iridium in Fm-3m, #225, (111) cleavage through a layer of substitutional Au on Ir sites, 1 Au per 4 primitive in-plane unit cells (planar density 3.91 × 10¹⁴ cm⁻²), electrically neutral cell, fracture plane between layers initially 2.22 Å apart; DFT-r2SCAN (remark: not checked against measurements); change in the work of rigid separation from the pure host value, per gold atom -1.16 eV; theoretical cohesive strength for rigid-block separation 35.7 GPa; peak traction change Δσ_max/σ_max,0 relative to the pure crystal -15.9 %